First-principles data

Calculations on Ag₃Ti₅ (#115) with r²SCAN yield an E_f of 0.08 eV per atom.